Relaxed structures from a DFT study of these cases:
- an N dangling bond (backed by two Si) with Se in place of the N near the interface of Si3N4 on the polar faces of Al0.25Ga0.75N
- an N dangling bond (backed by two Si) near the interface of Si3N4 on the polar faces of Al0.25Ga0.75N

They can include metastable forms and reference structures, such as a clean host or a free molecule. Learned potentials proposed many of the starting structures, and made any amorphous part.

A periodic cell (Al20Ga55H20N145SeSi50, charge +2), relaxed in HSE06:
291
Lattice="11.4786 0 0 -0.4415 11.4701 0 -0.3003 -0.2072 23.7841" pbc="T T T"
H 7.305 10.318 0.035
N 10.201 1.2 0.483
N 0.046 6.634 0.535
N 9.175 4.409 0.684
N 6.994 1.985 0.814
N 3.835 2.716 0.837
N 0.753 3.524 0.842
N 6.085 5.027 0.767
N 10.57 9.686 0.84
N 4.307 11.082 0.781
N 8.308 7.376 0.929
N 5.249 8.048 0.927
N 2.129 8.906 0.857
N 1.642 0.421 0.974
N 3.103 5.81 0.976
N 7.475 10.426 1.023
Ga 8.747 2.502 1.248
Ga 10.145 7.862 1.334
Al 9.257 10.973 1.329
Ga 6.542 0.278 1.431
Ga 3.368 0.898 1.448
Al 0.41 1.682 1.364
Ga 5.688 3.195 1.405
Ga 10.955 4.877 1.395
Ga 7.833 5.576 1.441
Ga 1.792 7.058 1.378
Al 0.845 10.194 1.435
Ga 2.581 4.098 1.461
Al 4.766 6.275 1.46
Ga 3.906 9.334 1.507
Ga 6.992 8.635 1.555
N 9.236 10.947 3.248
N 0.366 1.765 3.284
N 8.799 2.526 3.262
N 10.972 4.857 3.312
N 10.11 7.85 3.299
N 0.871 10.086 3.346
N 6.533 0.215 3.385
N 3.503 0.965 3.397
N 5.666 3.332 3.369
N 2.583 4.062 3.414
N 7.831 5.557 3.37
N 4.833 6.341 3.385
N 1.741 7.124 3.381
N 3.906 9.334 3.435
N 6.956 8.624 3.467
Ga 1.696 0.458 3.918
Ga 10.106 1.253 3.941
Ga 7.006 2.025 3.923
Ga 9.21 4.299 3.946
Al 3.048 5.839 3.916
Ga 10.556 9.655 3.929
Ga 3.908 2.765 3.994
Ga 0.81 3.532 3.962
Al 6.095 5.069 3.975
Ga -0.024 6.618 3.989
Ga 8.339 7.351 3.974
Al 5.222 8.091 4.02
Al 2.149 8.863 4.004
Ga 7.462 10.445 3.97
Ga 4.352 11.153 4.041
N 1.712 0.476 5.909
N 10.111 1.243 5.902
N 6.999 1.977 5.909
N 3.902 2.762 5.948
N 0.785 3.559 5.926
N 9.262 4.319 5.906
N 6.116 5.063 5.868
N 3.007 5.856 5.856
N -0.019 6.572 5.947
N 8.346 7.378 5.92
N 5.2 8.148 5.909
N 2.18 8.866 5.915
N 10.551 9.663 5.888
N 7.434 10.472 5.932
N 4.38 11.146 6.006
Al 6.561 0.233 6.522
Ga 0.4 1.755 6.546
Ga 8.775 2.518 6.499
Ga 5.677 3.279 6.518
Ga 2.576 4.068 6.516
Al 10.995 4.818 6.515
Ga 7.884 5.576 6.487
Ga 4.779 6.338 6.508
Al 1.731 7.107 6.489
Ga 10.128 7.884 6.523
Ga 6.986 8.66 6.493
Al 3.906 9.383 6.53
Ga 0.845 10.159 6.538
Ga 9.228 10.93 6.526
Ga 3.469 0.977 6.571
N 6.555 0.246 8.444
N 11.008 4.808 8.421
N 7.838 5.583 8.437
N 1.735 7.114 8.392
N 3.938 9.359 8.444
N 0.438 1.719 8.533
N 8.774 2.526 8.454
N 5.639 3.315 8.489
N 2.62 4.027 8.493
N 4.831 6.344 8.481
N 10.125 7.922 8.476
N 6.955 8.652 8.456
N 0.866 10.207 8.525
N 9.236 10.928 8.488
N 3.452 1.012 8.578
Ga 9.215 4.339 9.002
Al 6.112 5.064 9.03
Ga -0.027 6.613 9.027
Ga 8.332 7.39 8.989
Al 5.235 8.11 9.021
Ga 7.452 10.438 9.044
Al 1.722 0.466 9.149
Ga 10.106 1.251 9.079
Ga 6.992 2.042 9.058
Al 3.914 2.795 9.09
Ga 0.851 3.536 9.126
Ga 3.029 5.835 9.083
Ga 2.163 8.871 9.107
Ga 4.356 11.147 9.066
Ga 10.582 9.701 9.165
N 9.2 4.357 10.937
N 6.127 5.046 10.928
N 8.356 7.441 10.919
N 5.231 8.121 10.935
N 10.086 1.305 11.027
N 7.049 2.051 11.039
N 3.919 2.797 11.024
N 2.973 5.862 11.041
N -0.014 6.646 10.968
N 7.459 10.457 11.026
N 1.719 0.464 11.113
N 0.818 3.516 11.142
N 2.199 8.822 11.089
N 4.355 11.079 11.108
N 10.597 9.76 11.193
Ga 3.51 0.993 11.511
Al 8.812 2.611 11.508
Ga 10.961 4.877 11.546
Ga 7.864 5.671 11.509
Ga 4.785 6.303 11.541
Ga 7.001 8.65 11.477
Ga 6.572 0.273 11.565
Al 0.357 1.729 11.643
Ga 5.691 3.297 11.649
Ga 10.123 7.918 11.602
Al 3.932 9.277 11.615
Al 1.672 7.081 11.68
Ga 9.193 11.022 11.705
Ga 2.588 4.091 11.79
Ga 0.959 10.116 11.88
H 0.218 1.481 13.211
N 8.952 2.913 13.319
H 4.097 1.17 13.36
N 8.045 5.886 13.42
N 5.013 6.191 13.448
N 6.484 0.179 13.543
N 10.707 5.188 13.51
N 10.016 7.854 13.506
N 7.005 8.6 13.518
N 1.37 7.135 13.555
N 4.048 8.747 13.584
N 5.52 3.244 13.701
N 2.911 4.321 13.666
N 8.6 11.267 13.748
N 1.577 9.817 13.818
H -0.122 4.505 13.923
Si 9.028 4.565 13.873
H 6.481 3.427 14.001
Si 8.446 7.465 14.035
Si -0.233 6.829 14.143
Si 5.438 7.682 14.085
H 4.142 9.657 14.052
Si 4.52 4.716 14.201
Si 7.068 10.378 14.195
H 0.372 2.627 14.288
Si 2.347 8.321 14.336
H 9.399 10.886 14.31
Si 5.28 1.371 14.389
Si 8.769 1.562 14.386
N 7.042 1.215 14.581
N 0.478 3.34 15.021
Si 2.127 3.88 15.121
Si 0.886 10.572 15.117
N 1.481 0.782 15.35
N 10.665 10.58 15.526
N 10.003 1.727 15.64
N 3.363 2.679 15.645
N 4.597 0.386 15.737
N 8.459 7.867 15.731
N 5.687 7.625 15.77
N 6.59 10.114 15.783
N 4.648 4.831 15.929
N -0.42 6.754 15.876
Si 10.514 3.35 16.032
Se 8.369 4.226 15.967
N 2.793 8.018 16.006
Si -0.16 0.753 16.087
Si 2.963 1.137 16.151
N 1.903 5.211 16.254
Si 7.025 8.534 16.378
Si 5.272 10.846 16.745
Si 4.501 3.326 16.801
Si 9.8 7.556 16.784
Si 4.353 7.899 16.763
N 1.288 10.021 16.755
H 6.429 2.065 16.939
Si 0.446 5.704 17.015
Si 3.397 5.376 17.062
Si -0.369 10.184 17.165
N 11.011 4.169 17.431
N 4.244 9.551 17.357
N 5.648 2.326 17.53
Si 2.508 9.153 17.462
H 6.801 6.075 17.749
N -0.182 0.321 17.822
N 2.543 1.341 17.779
N 10.298 8.903 17.804
N 6.813 0.107 18
N 3.471 3.967 18.023
N 9.41 6.441 17.995
N 4.03 6.679 17.956
N 7.082 8.748 18.053
H 1.969 0.619 18.186
N 0.599 6.723 18.431
Si 7.938 5.994 18.682
Si 7.347 10.364 18.746
Si 2.674 2.702 18.799
Si 10.036 3.885 18.903
Si 5.848 1.272 19.002
N 9.63 2.205 18.959
H 8.631 2.177 19.127
N 8.356 4.434 19.239
N 2.107 8.832 19.183
Si 10.352 0.68 19.268
Si 10.577 6.513 19.265
N 8.962 10.673 19.349
Si 10.094 9.293 19.503
Si 6.502 8.113 19.62
Si 4.268 6.265 19.686
N 4.971 -0.099 19.807
N 1.331 3.014 19.843
Si 1.605 7.245 19.779
N 3.88 2.241 19.91
N 10.946 4.956 19.916
N 5.415 4.89 20.02
N 2.563 5.84 20.119
N 7.498 6.85 20.139
N 4.887 7.912 20.129
N 6.417 2.478 20.196
N 9.897 7.778 20.202
N 6.632 9.754 20.187
Si 7.093 4.066 20.312
N 2.134 0.313 20.355
N -0.03 9.893 20.424
Si 1.713 10.054 20.427
Si 1.131 4.642 20.475
Si 4.901 3.344 20.606
Si 3.769 0.702 20.657
Si 4.775 9.729 20.668
Si 1.121 1.583 20.92
H -0.386 10.703 20.948
N 10.982 0.919 21.001
Si 8.693 7.371 21.349
H 0.152 8.204 21.338
N 0.697 7.345 21.384
N 3.131 9.886 21.523
Si 7.254 10.091 21.788
N 8.367 0.276 22.028
N 7.335 4.316 22.046
N 0.774 4.817 22.184
N 9.549 6.017 22.218
N 8.19 8.741 22.194
N 4.063 0.935 22.329
N 4.497 3.625 22.253
N 5.52 10.14 22.267
H 7.565 0.825 22.355
Si 9.809 1.245 22.391
N 1.661 2.282 22.404
N 10.103 3.025 22.387
H 5.438 6.125 22.388
Si -0.164 6.228 22.499
Si 8.953 4.397 22.696
Si 5.747 4.74 22.798
Si 4.046 10.825 22.818
Si 3.414 2.402 22.904
Si 0.364 3.341 22.903
H 1.899 8.692 23.621
H 10.23 9.468 23.601
H 7.948 7.342 23.705
H 4.979 7.895 23.692

A periodic cell (Al20Ga55H20N145SeSi50, charge +1, net moment 1 μB), relaxed in HSE06:
291
Lattice="11.4786 0 0 -0.4415 11.4701 0 -0.3003 -0.2072 23.7841" pbc="T T T"
H 7.307 10.31 0.025
N 10.2 1.202 0.476
N 0.043 6.633 0.536
N 9.176 4.41 0.682
N 6.994 1.982 0.805
N 3.835 2.715 0.835
N 0.752 3.523 0.841
N 6.086 5.027 0.768
N 2.127 8.902 0.849
N 10.568 9.683 0.831
N 4.307 11.078 0.773
N 8.307 7.374 0.923
N 5.247 8.044 0.919
N 1.64 0.418 0.963
N 3.101 5.808 0.968
N 7.475 10.422 1.012
Ga 8.746 2.499 1.244
Ga 10.143 7.86 1.333
Al 9.256 10.97 1.321
Ga 6.541 0.275 1.422
Ga 3.366 0.894 1.44
Al 0.409 1.679 1.359
Ga 5.689 3.192 1.401
Ga 10.955 4.875 1.395
Ga 7.834 5.575 1.441
Ga 1.791 7.054 1.376
Al 0.843 10.191 1.427
Ga 2.581 4.096 1.459
Al 4.764 6.271 1.457
Ga 6.99 8.633 1.548
Ga 3.904 9.332 1.498
N 9.233 10.939 3.24
N 0.363 1.758 3.277
N 8.797 2.517 3.255
N 10.969 4.849 3.309
N 10.107 7.843 3.294
N 0.867 10.079 3.336
N 6.53 0.207 3.374
N 3.499 0.957 3.388
N 5.664 3.323 3.361
N 2.579 4.056 3.408
N 7.829 5.549 3.366
N 4.83 6.332 3.378
N 1.737 7.116 3.374
N 3.901 9.325 3.425
N 6.952 8.616 3.457
Ga 1.692 0.449 3.916
Ga 10.104 1.244 3.939
Ga 7.002 2.015 3.923
Ga 9.207 4.29 3.945
Al 3.044 5.832 3.916
Ga 10.553 9.649 3.928
Ga 3.906 2.757 3.989
Ga 0.807 3.523 3.962
Al 6.092 5.059 3.971
Ga -0.028 6.61 3.988
Ga 8.336 7.344 3.972
Al 5.219 8.082 4.013
Al 2.144 8.856 3.999
Ga 7.458 10.438 3.966
Ga 4.349 11.146 4.036
N 3.002 5.844 5.85
N 1.704 0.463 5.899
N 10.106 1.229 5.896
N 6.994 1.961 5.902
N 3.898 2.751 5.936
N 0.781 3.545 5.921
N 9.258 4.303 5.899
N 6.111 5.047 5.859
N -0.025 6.56 5.941
N 8.342 7.364 5.912
N 5.195 8.133 5.895
N 2.17 8.854 5.905
N 10.545 9.653 5.883
N 7.429 10.459 5.922
N 4.374 11.133 5.994
Al 6.555 0.216 6.525
Ga 8.77 2.502 6.499
Ga 5.672 3.263 6.519
Ga 2.573 4.054 6.518
Al 10.991 4.805 6.514
Ga 7.879 5.562 6.485
Ga 4.776 6.324 6.506
Al 1.726 7.095 6.488
Ga 10.123 7.875 6.524
Ga 6.98 8.647 6.491
Al 3.899 9.368 6.522
Ga 0.839 10.149 6.545
Ga 9.22 10.917 6.531
Ga 3.46 0.966 6.565
Ga 0.394 1.74 6.551
N 6.545 0.218 8.441
N 8.769 2.504 8.447
N 11.003 4.793 8.413
N 7.833 5.56 8.426
N 1.729 7.097 8.385
N 6.948 8.63 8.438
N 3.928 9.335 8.423
N 3.436 1.001 8.549
N 0.43 1.702 8.532
N 5.633 3.29 8.483
N 2.616 4.009 8.488
N 4.827 6.322 8.469
N 10.119 7.912 8.469
N 0.856 10.195 8.528
N 9.224 10.912 8.487
Ga 9.21 4.318 9.002
Al 6.108 5.042 9.028
Ga -0.034 6.601 9.025
Ga 8.323 7.371 8.991
Al 5.229 8.09 9.021
Ga 10.099 1.232 9.087
Ga 6.987 2.014 9.06
Al 3.907 2.768 9.096
Ga 0.846 3.52 9.126
Ga 3.025 5.819 9.085
Ga 2.157 8.856 9.107
Ga 7.442 10.404 9.061
Ga 4.325 11.13 9.056
Al 1.723 0.455 9.166
Ga 10.57 9.69 9.18
N 9.201 4.322 10.928
N 6.126 5.012 10.921
N 8.351 7.408 10.898
N 5.215 8.089 10.913
N 10.082 1.286 11.034
N 7.046 2.002 11.034
N 3.914 2.771 11.019
N 2.965 5.842 11.037
N -0.02 6.633 10.959
N 7.448 10.411 11.033
N 4.293 11.047 11.044
N 1.712 0.458 11.123
N 0.816 3.501 11.133
N 2.182 8.803 11.081
N 10.574 9.753 11.208
Ga 6.52 0.196 11.524
Al 8.803 2.581 11.517
Ga 10.96 4.863 11.533
Ga 7.864 5.643 11.511
Ga 4.784 6.275 11.547
Ga 3.506 0.978 11.617
Ga 5.692 3.257 11.63
Ga 10.101 7.9 11.603
Ga 6.986 8.598 11.554
Al 3.926 9.247 11.606
Al 0.353 1.716 11.65
Al 1.665 7.066 11.678
Ga 9.151 11.018 11.729
Ga 2.592 4.07 11.783
Ga 0.949 10.104 11.877
H 0.218 1.516 13.227
N 8.968 2.934 13.321
N 6.187 0.109 13.393
H 3.976 1.207 13.365
N 8.071 5.803 13.405
N 4.994 6.11 13.447
N 10.753 5.182 13.5
N 9.986 7.817 13.497
N 6.968 8.302 13.452
N 1.371 7.139 13.552
N 4.049 8.684 13.559
N 5.546 3.167 13.714
N 2.919 4.273 13.662
N 9.022 -0.017 13.807
N 1.58 9.818 13.815
H -0.061 4.514 13.909
Si 9.09 4.565 13.865
H 6.505 3.389 13.997
Si 8.386 7.42 13.999
Si 5.482 7.612 14.042
H 4.215 9.597 14.001
Si -0.236 6.837 14.132
Si 4.525 4.662 14.205
H 0.397 2.651 14.32
Si 2.368 8.322 14.32
Si 5.361 1.347 14.355
H 9.337 10.977 14.352
Si 8.848 1.724 14.504
Si 6.972 11.132 14.499
N 7.192 1.357 15.011
N 0.512 3.374 15.041
Si 2.148 3.899 15.132
Si 0.895 10.578 15.113
N 1.513 0.787 15.358
N 10.671 10.62 15.525
N 4.613 0.424 15.745
N 10.085 1.793 15.726
N 3.355 2.715 15.685
N 8.451 7.851 15.712
N 5.678 7.644 15.752
N 6.556 10.162 15.787
N 4.673 4.827 15.935
N -0.411 6.769 15.875
Se 8.458 4.276 15.978
N 2.796 8.032 16.006
Si -0.104 0.777 16.114
Si 10.588 3.406 16.08
Si 2.991 1.161 16.152
N 1.929 5.248 16.251
Si 7.023 8.569 16.303
Si 4.361 7.918 16.748
Si 4.508 3.337 16.825
Si 9.783 7.558 16.762
N 1.278 10.014 16.752
Si 5.24 10.856 16.781
H 6.392 2.051 16.928
Si 0.479 5.75 17.017
Si 3.422 5.391 17.057
Si -0.376 10.187 17.154
N 4.228 9.563 17.376
N 11.075 4.214 17.475
Si 2.498 9.149 17.455
N 5.651 2.341 17.56
H 6.811 6.07 17.739
N -0.155 0.318 17.841
N 2.56 1.354 17.787
N 10.282 8.911 17.792
N 6.817 0.124 18.015
N 3.479 3.995 18.045
N 9.418 6.45 17.994
N 4.044 6.695 17.952
N 7.073 8.773 18.009
H 1.999 0.623 18.196
N 0.611 6.755 18.441
Si 7.946 6.001 18.675
Si 7.353 10.37 18.729
Si 2.672 2.723 18.801
H 8.652 2.192 18.947
Si 10.063 3.91 18.922
Si 5.867 1.285 19.012
N 9.664 2.227 18.961
N 8.369 4.444 19.245
N 2.112 8.845 19.189
Si 10.364 0.691 19.268
Si 10.584 6.536 19.259
N 8.966 10.688 19.343
Si 10.097 9.306 19.491
Si 6.504 8.128 19.579
Si 4.275 6.28 19.678
N 4.973 -0.078 19.809
N 1.32 3.031 19.843
Si 1.611 7.265 19.792
N 3.857 2.27 19.939
N 10.954 4.99 19.938
N 5.422 4.905 20.026
N 2.57 5.86 20.131
N 7.501 6.871 20.12
N 4.894 7.926 20.119
N 6.412 2.49 20.21
N 9.902 7.795 20.201
N 6.638 9.76 20.172
Si 7.1 4.073 20.313
N 2.137 0.325 20.36
N -0.027 9.903 20.42
Si 1.715 10.066 20.424
Si 1.139 4.661 20.481
Si 4.9 3.363 20.609
Si 3.771 0.722 20.658
Si 4.78 9.737 20.657
Si 1.125 1.597 20.918
H -0.385 10.711 20.944
N 10.987 0.93 21.002
Si 8.692 7.385 21.338
H 0.152 8.219 21.347
N 0.701 7.362 21.398
N 3.136 9.892 21.52
Si 7.257 10.098 21.773
N 8.37 0.285 22.018
N 7.339 4.327 22.047
N 0.78 4.829 22.192
N 9.546 6.03 22.218
N 8.192 8.752 22.19
H 7.566 0.834 22.339
N 4.067 0.942 22.331
N 4.501 3.637 22.26
N 5.526 10.149 22.255
Si 9.811 1.254 22.384
N 1.665 2.293 22.403
N 10.107 3.035 22.384
H 5.444 6.135 22.394
Si -0.165 6.238 22.498
Si 8.956 4.407 22.694
Si 5.752 4.748 22.799
Si 4.049 10.829 22.809
Si 3.418 2.41 22.901
Si 0.367 3.349 22.902
H 1.895 8.685 23.613
H 10.223 9.462 23.593
H 7.95 7.334 23.699
H 4.977 7.889 23.684

A periodic cell (Al20Ga55H20N145SeSi50, charge +3, net moment 1 μB), relaxed in HSE06:
291
Lattice="11.4786 0 0 -0.4415 11.4701 0 -0.3003 -0.2072 23.7841" pbc="T T T"
H 7.288 10.333 0.026
N 10.197 1.202 0.479
N 0.04 6.633 0.533
N 9.175 4.406 0.678
N 6.99 1.987 0.804
N 3.832 2.72 0.825
N 0.747 3.522 0.836
N 6.082 5.029 0.755
N 2.13 8.912 0.842
N 10.566 9.687 0.828
N 4.306 11.084 0.774
N 8.299 7.377 0.916
N 5.244 8.053 0.904
N 1.64 0.426 0.963
N 7.469 10.431 1.013
N 3.08 5.806 1.068
Ga 8.745 2.497 1.244
Ga 10.126 7.871 1.328
Al 9.251 10.975 1.32
Ga 6.539 0.283 1.428
Ga 3.367 0.888 1.44
Al 0.395 1.671 1.36
Ga 5.692 3.191 1.402
Ga 10.942 4.873 1.394
Ga 7.844 5.575 1.435
Ga 1.71 7.121 1.404
Al 0.835 10.204 1.426
Ga 2.542 3.997 1.481
Al 4.85 6.296 1.464
Ga 6.996 8.647 1.547
Ga 3.907 9.347 1.501
N 9.233 10.946 3.24
N 0.367 1.768 3.278
N 8.796 2.525 3.255
N 10.968 4.856 3.307
N 10.109 7.849 3.29
N 0.87 10.082 3.334
N 6.53 0.216 3.379
N 3.498 0.969 3.387
N 5.662 3.332 3.36
N 2.583 4.081 3.401
N 7.823 5.559 3.361
N 4.806 6.335 3.359
N 1.75 7.112 3.364
N 3.902 9.335 3.424
N 6.948 8.62 3.455
Ga 1.694 0.457 3.921
Ga 10.102 1.252 3.94
Ga 7.006 2.023 3.926
Ga 9.202 4.296 3.948
Ga 10.552 9.657 3.929
Ga 3.915 2.759 3.998
Ga 0.795 3.53 3.97
Al 6.094 5.061 3.974
Al 3.043 5.838 3.97
Ga -0.04 6.613 3.993
Ga 8.335 7.352 3.975
Al 5.217 8.1 4.018
Al 2.15 8.873 4.005
Ga 7.458 10.447 3.969
Ga 4.351 11.159 4.042
N 1.71 0.475 5.903
N 10.109 1.244 5.896
N 6.995 1.979 5.904
N 3.897 2.764 5.942
N 0.787 3.56 5.921
N 9.26 4.32 5.9
N 6.109 5.066 5.859
N 3.004 5.857 5.87
N -0.017 6.574 5.939
N 8.344 7.378 5.914
N 5.196 8.144 5.899
N 2.177 8.861 5.907
N 10.549 9.663 5.882
N 7.431 10.471 5.925
N 4.376 11.145 6
Al 6.558 0.233 6.524
Ga 8.773 2.517 6.502
Ga 5.676 3.28 6.523
Ga 2.573 4.062 6.535
Al 10.992 4.818 6.518
Ga 7.882 5.577 6.49
Ga 4.783 6.34 6.524
Al 1.726 7.111 6.506
Ga 10.125 7.887 6.526
Ga 6.985 8.661 6.496
Al 3.904 9.383 6.533
Ga 0.842 10.159 6.542
Ga 9.225 10.93 6.528
Ga 3.466 0.976 6.576
Ga 0.397 1.752 6.551
N 6.554 0.245 8.442
N 11.008 4.808 8.418
N 7.836 5.582 8.433
N 1.733 7.114 8.397
N 3.937 9.358 8.441
N 0.437 1.719 8.53
N 8.773 2.526 8.451
N 5.637 3.315 8.486
N 2.619 4.026 8.498
N 4.83 6.344 8.483
N 10.124 7.921 8.473
N 6.954 8.651 8.452
N 0.865 10.206 8.522
N 9.235 10.927 8.484
N 3.452 1.012 8.574
Ga 9.214 4.338 9.006
Al 6.113 5.063 9.036
Ga -0.03 6.611 9.034
Ga 8.331 7.389 8.993
Al 5.235 8.111 9.028
Ga 7.452 10.438 9.048
Ga 10.105 1.25 9.082
Ga 6.991 2.041 9.061
Al 3.914 2.793 9.098
Ga 0.848 3.534 9.135
Ga 3.028 5.835 9.093
Ga 2.163 8.873 9.114
Ga 4.356 11.147 9.072
Al 1.722 0.465 9.153
Ga 10.581 9.701 9.169
N 9.201 4.356 10.937
N 6.128 5.045 10.93
N 8.357 7.439 10.919
N 5.232 8.12 10.937
N 10.087 1.304 11.027
N 7.049 2.05 11.038
N 3.92 2.794 11.026
N 2.975 5.86 11.044
N -0.014 6.644 10.97
N 7.46 10.456 11.025
N 1.719 0.464 11.114
N 0.818 3.515 11.144
N 2.201 8.821 11.09
N 4.355 11.078 11.108
N 10.598 9.758 11.192
Ga 3.511 0.992 11.521
Al 8.813 2.61 11.512
Ga 7.865 5.67 11.514
Ga 4.787 6.301 11.546
Ga 7.003 8.649 11.482
Ga 6.573 0.272 11.567
Al 0.356 1.727 11.648
Ga 10.961 4.876 11.552
Ga 10.124 7.918 11.605
Al 3.933 9.276 11.62
Ga 5.692 3.295 11.653
Al 1.673 7.08 11.684
Ga 9.194 11.021 11.709
Ga 2.589 4.089 11.794
Ga 0.96 10.115 11.883
H 0.213 1.478 13.216
N 8.954 2.912 13.322
H 4.099 1.168 13.361
N 8.048 5.884 13.422
N 6.486 0.178 13.544
N 10.71 5.187 13.513
N 5.016 6.188 13.45
N 10.02 7.853 13.508
N 7.009 8.598 13.519
N 1.374 7.135 13.556
N 4.052 8.745 13.586
N 5.523 3.241 13.703
N 2.914 4.318 13.669
N 8.604 11.265 13.749
N 1.581 9.817 13.817
H -0.117 4.504 13.927
Si 9.031 4.564 13.876
H 6.484 3.424 14.003
Si 8.45 7.464 14.036
Si -0.229 6.828 14.144
Si 5.441 7.68 14.086
H 4.147 9.656 14.053
Si 4.524 4.713 14.204
Si 7.072 10.377 14.196
H 0.373 2.627 14.295
Si 2.351 8.321 14.336
H 9.404 10.884 14.311
Si 5.285 1.369 14.389
Si 8.773 1.56 14.388
N 7.046 1.211 14.584
N 0.481 3.338 15.028
Si 2.13 3.878 15.123
Si 0.89 10.573 15.115
N 1.484 0.783 15.35
N 10.669 10.58 15.525
N 10.004 1.727 15.645
N 3.367 2.679 15.649
N 4.601 0.386 15.738
N 8.464 7.865 15.732
N 5.691 7.622 15.771
N 6.595 10.112 15.784
N 4.654 4.83 15.932
N -0.415 6.754 15.879
Si 10.517 3.35 16.038
Se 8.373 4.229 15.972
N 2.798 8.019 16.008
Si -0.156 0.753 16.086
Si 2.967 1.136 16.152
N 1.908 5.21 16.256
Si 7.03 8.531 16.377
Si 5.276 10.844 16.741
Si 4.505 3.325 16.805
Si 9.805 7.555 16.783
Si 4.358 7.9 16.762
N 1.293 10.023 16.754
H 6.427 2.06 16.935
Si 0.452 5.703 17.015
Si 3.402 5.376 17.06
Si -0.364 10.182 17.162
N 11.018 4.171 17.438
N 4.251 9.551 17.36
N 5.652 2.323 17.534
Si 2.513 9.155 17.458
N -0.177 0.318 17.823
N 2.547 1.341 17.782
H 6.803 6.073 17.751
N 10.305 8.9 17.805
N 6.826 0.104 17.999
N 3.477 3.969 18.029
N 9.415 6.441 17.998
N 4.033 6.679 17.957
N 7.089 8.744 18.053
H 1.967 0.62 18.182
N 0.606 6.719 18.436
Si 7.944 5.992 18.68
Si 7.356 10.359 18.743
Si 2.669 2.706 18.795
Si 10.046 3.884 18.907
Si 5.867 1.264 18.996
N 9.638 2.205 18.962
H 8.631 2.174 19.074
N 8.362 4.432 19.24
N 2.112 8.833 19.183
Si 10.354 0.677 19.263
Si 10.581 6.513 19.264
N 8.968 10.669 19.353
Si 10.103 9.291 19.503
Si 6.506 8.111 19.616
Si 4.273 6.268 19.681
N 4.977 -0.093 19.806
N 1.321 3.016 19.839
Si 1.612 7.248 19.776
N 3.855 2.256 19.93
N 10.95 4.959 19.93
N 5.42 4.894 20.027
N 2.569 5.843 20.128
N 7.503 6.848 20.139
N 4.892 7.911 20.13
N 6.409 2.478 20.196
N 9.905 7.777 20.206
N 6.635 9.753 20.186
Si 7.095 4.061 20.303
N 2.138 0.312 20.356
N -0.024 9.89 20.43
Si 1.716 10.054 20.424
Si 1.14 4.646 20.471
Si 4.897 3.349 20.598
Si 3.772 0.708 20.65
Si 4.78 9.728 20.662
Si 1.123 1.582 20.911
N 10.985 0.919 21.001
H -0.381 10.698 20.955
Si 8.695 7.374 21.344
H 0.163 8.212 21.343
N 0.707 7.35 21.394
N 3.136 9.883 21.523
Si 7.259 10.089 21.783
N 8.37 0.276 22.024
N 7.341 4.312 22.041
N 0.798 4.826 22.199
N 9.552 6.017 22.22
N 8.192 8.738 22.199
H 7.566 0.827 22.341
N 4.07 0.935 22.326
N 4.493 3.636 22.255
N 5.526 10.137 22.267
Si 9.813 1.242 22.378
N 1.662 2.284 22.4
N 10.111 3.028 22.385
H 5.44 6.128 22.39
Si -0.166 6.232 22.482
Si 8.958 4.397 22.687
Si 5.761 4.738 22.777
Si 4.05 10.823 22.806
Si 3.415 2.398 22.885
Si 0.362 3.339 22.889
H 1.891 8.699 23.605
H 10.218 9.467 23.59
H 7.942 7.349 23.692
H 4.991 7.92 23.67
